Calculated properties

| Crystal | Space group | Method | Result | measured |
|---|---|---|---|---|
| SmMnSbO | P4/nmm | DFT-r2SCAN | calculated density 7.01 g/cm³; E_compound − E_competing phases -62 meV atom⁻¹ | - |
| As2S3 | Pna2_1 | r2SCAN+rVV10 | calculated density 3.27 g/cm³; cohesive energy E_c 3.23 eV/atom | As2S3 (orpiment, P21/c): density = 3.52 g/cm³; As2S3 (phase not stated): cohesive energy = 3.32 eV per atom (heats of formation) |
| Y2HgZn3 | P6/mmm | DFT-PBE | calculated density 7.45 g/cm³; E_compound − E_competing phases 1 meV atom⁻¹; cohesive energy E_c 2.40 eV/atom; DOS at E_F 0.63 per eV per atom | - |
| LaBe2N2 | I4/mcm | DFT-r2SCAN | calculated density 5.17 g/cm³; E_compound − E_competing phases 4 meV atom⁻¹; cohesive energy E_c 5.45 eV/atom; DOS at E_F 0.22 per eV per atom | - |
| Y3HgInBr12 | C2 | r2SCAN+rVV10 | calculated density 4.33 g/cm³; E_compound − E_competing phases 36 meV atom⁻¹; cohesive energy E_c 3.72 eV/atom | - |
| Cs2Na2TiTe4 | P4_2/mcm | r2SCAN+rVV10 | calculated density 3.91 g/cm³; E_compound − E_competing phases 16 meV atom⁻¹; cohesive energy E_c 3.20 eV/atom | - |
| CsSbO2 | C2/c | r2SCAN+rVV10 | calculated density 5.16 g/cm³; E_compound − E_competing phases -39 meV atom⁻¹; cohesive energy E_c 4.00 eV/atom | - |
| Nd3CuSnS7 | P6_3 | DFT-r2SCAN | calculated density 5.08 g/cm³; E_compound − E_competing phases -24 meV atom⁻¹ | density = 5.267 g/cm³ (hexagonal, calculated from X-ray cell) |
| Pb3SnPo4 | Pm-3m | DFT-r2SCAN | calculated density 8.98 g/cm³; E_compound − E_competing phases 5 meV atom⁻¹; cohesive energy E_c 2.84 eV/atom; DOS at E_F 0.00 per eV per atom | - |
| K3OBr | C2/m | vdW-DF-cx | calculated density 2.40 g/cm³; E_compound − E_competing phases 43 meV atom⁻¹ | - |
| BeTi3N4 | R3m | r2SCAN+rVV10 | calculated density 4.74 g/cm³; cohesive energy E_c 6.47 eV/atom; DOS at E_F 0.27 per eV per atom | - |
| IrSb | P63/mmc | DFT-r2SCAN | calculated density 13.34 g/cm³; E_compound − E_competing phases 95 meV atom⁻¹; cohesive energy E_c 5.07 eV/atom; DOS at E_F 0.45 per eV per atom | - |
| Ac2Al2I | P63/mmc | r2SCAN+rVV10 | calculated density 6.56 g/cm³; E_compound − E_competing phases -46 meV atom⁻¹; cohesive energy E_c 4.20 eV/atom; DOS at E_F 0.34 per eV per atom | - |
| LuScS2 | P4/mmm | DFT-r2SCAN | calculated density 6.35 g/cm³; E_compound − E_competing phases 11 meV atom⁻¹; cohesive energy E_c 5.65 eV/atom; DOS at E_F 0.48 per eV per atom | - |
| LiBaCu2Sb2 | P-3m1 | DFT-r2SCAN | calculated density 6.22 g/cm³; E_compound − E_competing phases 34 meV atom⁻¹; cohesive energy E_c 3.34 eV/atom; DOS at E_F 0.39 per eV per atom | - |
| NaPdPCl6 | P1 | r2SCAN+rVV10 | calculated density 2.69 g/cm³; E_compound − E_competing phases 31 meV atom⁻¹; cohesive energy E_c 2.98 eV/atom | - |
| TiGeTe4 | Cmc21 | r2SCAN+rVV10 | calculated density 6.17 g/cm³; E_compound − E_competing phases 8 meV atom⁻¹; cohesive energy E_c 3.60 eV/atom | - |
| HoMgSn | I4/mmm | DFT-r2SCAN | calculated density 6.79 g/cm³; E_compound − E_competing phases -67 meV atom⁻¹; DOS at E_F 0.31 per eV per atom | - |
| MgZnNF | P4/mmm | DFT-r2SCAN | calculated density 4.72 g/cm³; E_compound − E_competing phases 207 meV atom⁻¹; cohesive energy E_c 3.66 eV/atom | - |
| NaAu4Al4 | I422 | DFT-r2SCAN | calculated density 8.29 g/cm³; cohesive energy E_c 3.72 eV/atom; DOS at E_F 0.193 per eV per atom | - |
| Ca3PN | Pm-3m | r2SCAN+rVV10 | calculated density 2.67 g/cm³; E_compound − E_competing phases 27 meV atom⁻¹; cohesive energy E_c 4.25 eV/atom | - |
| KF | Cmcm | DFT-r2SCAN | calculated density 2.77 g/cm³; cohesive energy E_c 3.74 eV/atom | KF (Fm-3m): cohesive energy = 175.8 kcal/mol (experimental atomization energy per formula unit); KF (carobbiite, Fm-3m): density = 2.48 g/cm³ |
| TaRe2Al | Fm-3m | DFT-r2SCAN | calculated density 15.80 g/cm³; E_compound − E_competing phases 146 meV atom⁻¹; cohesive energy E_c 6.95 eV/atom; DOS at E_F 0.76 per eV per atom | - |
| CdSb2Br2 | P-3m1 | rev-vdW-DF2 | calculated density 5.31 g/cm³; E_compound − E_competing phases 46 meV atom⁻¹ | - |